According to r²SCAN+SOC, substitutional vanadium on the W site in WTi3C4 (I4/mmm, No. 139) (sublattice concentration 1/4) (remark: doubtful: it includes the strain energy of another functional's geometry) has a substitution energy of -0.67 eV. According to MACE-MPA-0 (machine-learned potential), Au substituting for Pt (next to 4 Ge, 3 Pd and 3 Pt) in PdPt2NiGe2 (P3m1) (1 in 12) has a substitution energy of 1.03 eV. According to r2SCAN meta-GGA, substitutional vanadium on the Ta site in M'-LuTaO4 (sublattice concentration 1/4) has a substitution energy of 2.25 eV. According to GGA-PBEsol, substitutional Pb on the Co site (12-fold site) in Co2Al5 (P63/mmc, No. 194) (sublattice concentration 1/8) has a substitution energy of 5.12 eV. At the GGA-PBEsol level, substitutional Mg on the Mn site (next to 4 Co and 4 Mn) in Mn2CoAl (F-43m, No. 216) (sublattice concentration 1/16) (remark: doubtful) shows a substitution energy of 1.52 eV. According to GGA-PBEsol, substitutional In on the Cd site (site 2 of 4) in Cd4Zn2S3Te3 (P3m1, No. 156) (sublattice concentration 1/12) has a substitution energy of 0.81 eV. At the MS-B86bl level, substitutional Ir on the In site in AuIn2 (Fm-3m, No. 225) (sublattice concentration 1/16) (remark: doubtful: it includes the strain energy of another functional's geometry) shows a substitution energy of 2.31 eV. At the HSE06 hybrid DFT level, substitutional Ti on the Nb site in NbRu2Ni (P4/mmm, No. 123) (sublattice concentration 1/8) (remark: doubtful: it includes the strain energy of another functional's geometry) shows a substitution energy of -0.22 eV. According to r2SCAN meta-GGA, substitutional Sb on the Ge site in La6SiGe2Se3 (P-1, No. 2) (sublattice concentration 1/6) has a substitution energy of -1.22 eV. According to GGA-PBEsol, substitutional N on the C site (next to 3 Hf and 3 Zr) in Hf2Zr2C3 (P-1, No. 2) (sublattice concentration 1/12) has a substitution energy of -2.11 eV. At the r2SCAN meta-GGA level, substitutional P on the Ge site (site 2 of 7) in SnGe11 (R3, No. 146) (sublattice concentration 1/44) (remark: doubtful) shows a substitution energy of 0.65 eV. According to PET-MAD-S 1.6 (machine-learned potential), substitutional Bi on the Ge site in pyrite-type GeN2 (sublattice concentration 1/8) has a substitution energy of 3.78 eV. At the r2SCAN meta-GGA level, substitutional Cd on the La site in A-type La2O3 (sublattice concentration 1/18) shows a substitution energy of 8.16 eV. At the r²SCAN+SOC level, substitutional Ta on the Ti site (site 2 of 2) in Zr2Ti3VC6 (P4/mmm, No. 123) (sublattice concentration 1/12) (remark: doubtful: it includes the strain energy of another functional's geometry) shows a substitution energy of -0.08 eV. According to GGA-PBEsol, Sn substituting for Tl (site 1 of 2) in RbTlBr3 (R-3) (1 in 6) has a substitution energy of -0.63 eV. At the r²SCAN+rVV10 level, B substituting for O in Fe3AuO (Cmcm) (1 in 6) (remark: doubtful: it includes the strain energy of another functional's geometry) shows a substitution energy of 2.88 eV. At the HSE06 hybrid DFT level, substitutional Sb on the Ga site in GaN (sublattice concentration 1/18) shows a substitution energy of 5.02 eV. According to r2SCAN meta-GGA, substitutional Zr on the Nb site in NbFeNi2 (I4/mmm, No. 139) (sublattice concentration 1/9) has a substitution energy of -0.30 eV. At the HSE06 hybrid DFT level, substitutional Zn on the Cd site (site 2 of 3) in Cd5HgO6 (C2/m, No. 12) (sublattice concentration 1/15) (remark: doubtful: it includes the strain energy of another functional's geometry) shows a substitution energy of -0.30 eV. According to r²SCAN+rVV10, substitutional O on the N site (5-fold site) in Ca3MnN3 (Cmcm, No. 63) (sublattice concentration 1/12) has a substitution energy of -3.02 eV. At the HSE06 hybrid DFT level, substitutional Ru on the Sc site in wolframite-type ScTaO4 (sublattice concentration 1/4) shows a substitution energy of 7.65 eV. At the PET-OMAD-S (machine-learned potential) level, substitutional Ga on the Cd site (site 2 of 2) in Pb4Cd3SeTe6 (P-1, No. 2) (sublattice concentration 1/6) shows a substitution energy of 0.26 eV. According to SevenNet-0 (machine-learned potential), substitutional F on the S site (site 1 of 2) in BaSr2S3 (Immm, No. 71) (sublattice concentration 1/15) has a substitution energy of -1.88 eV. According to optB86b-vdW, substitutional Ge on the Ga site in Ir2Ni5Ga (Fmmm, No. 69) (sublattice concentration 1/4) (remark: doubtful: it includes the strain energy of another functional's geometry) has a substitution energy of 0.28 eV. According to r²SCAN+rVV10, Rh substituting for Co (11-fold site) in CaCo6As4 (P-6m2) (1 in 18) has a substitution energy of -0.68 eV. According to r2SCAN meta-GGA, substitutional Mg on the Si site in CuSiO3 (Pmma, No. 51) (sublattice concentration 1/8) (remark: not the ground state; doubtful: it includes the strain energy of another functional's geometry) has a substitution energy of 3.66 eV. At the PET-MAD-S 1.6 (machine-learned potential) level, substitutional Zn on the In site in Zr5InPb3 (P63/mcm, No. 193) (sublattice concentration 1/4) shows a substitution energy of -0.22 eV. According to vdW-DF-C09, substitutional Ag on the Cu site (8-fold site) in YCu3Ga2 (Cmmm, No. 65) (sublattice concentration 1/18) (remark: doubtful: it includes the strain energy of another functional's geometry) has a substitution energy of 0.49 eV. According to r2SCAN meta-GGA, substitutional Ag on the Cu site in ZrNiCuAl (F-43m, No. 216) (sublattice concentration 1/8) has a substitution energy of 0.80 eV. At the HSE06 hybrid DFT level, Ga substituting for Mg in MgO2 (Pa-3) (1 in 16) shows a substitution energy of 4.87 eV. According to DFT-LDA, substitutional Si on the Al site in Cu2ZnAlSe4 (I-42m, No. 121) (sublattice concentration 1/4) (remark: doubtful: it includes the strain energy of another functional's geometry) has a substitution energy of 1.00 eV. At the r²SCAN+SOC level, substitutional Mg on the Sc site in Sc4Ru3In (P4/mmm, No. 123) (sublattice concentration 1/16) (remark: doubtful: it includes the strain energy of another functional's geometry) shows a substitution energy of 1.18 eV.